Calculated properties

Hf2Nb2VC5 (R3m, rhombohedral), point defect Ti_V, 1 in 4 by r²SCAN+SOC (remark: doubtful: it includes the strain energy of another functional's geometry) -> substitution energy E_sub -1.20 eV
Cu9SbAs2S12 (I-42m), P substituting for As, 1 in 4 by HSE06 -> substitution energy E_sub -0.67 eV
Ga3VO7 (R3m), Ge substituting for Ga, 1 in 9 by r2SCAN -> substitution energy E_sub 1.85 eV
IrNi7GeSi7 (Pm, monoclinic), point defect Zn_Ni (site 7 of 7), 1 in 14 by optPBE-vdW -> substitution energy E_sub 1.75 eV
LaPdIn4Ga2 (P4/mmm, tetragonal), point defect Cd_In, 1 in 16 by LDA (remark: doubtful: it includes the strain energy of another functional's geometry) -> substitution energy E_sub 0.05 eV
α-rhombohedral elemental boron, point defect Sn_B (6-fold site), 1 in 48 by PET-OMAD-S (machine-learned potential) -> substitution energy E_sub 6.06 eV
Y3CuAl3Si2 (P31m, trigonal), point defect Ga_Al, 1 in 9 by r²SCAN+SOC (remark: doubtful: it includes the strain energy of another functional's geometry) -> substitution energy E_sub 0.04 eV
In3Ga2AsSb4 (C2, monoclinic), point defect Cd_Ga (site 2 of 2), 1 in 6 by MACE-MPA-0 (machine-learned potential) -> substitution energy E_sub 0.25 eV
zinc-blende InAs (F-43m), Si substituting for As, 1 in 16 by PET-OMat-S+D3(BJ) (machine-learned potential) -> substitution energy E_sub 1.29 eV
MoIr3 (P63/mmc, hexagonal), point defect La_Mo, 1 in 6 by rMS-RPBEl -> substitution energy E_sub 2.11 eV
Pt2Ge (P31m, trigonal), point defect Rh_Ge (site 1 of 2), 1 in 9 by PBEsol -> substitution energy E_sub 2.55 eV
NaLi2CrO4 (I-42m, tetragonal), point defect Ca_Na, 1 in 4 by r2SCAN (remark: doubtful) -> substitution energy E_sub -2.52 eV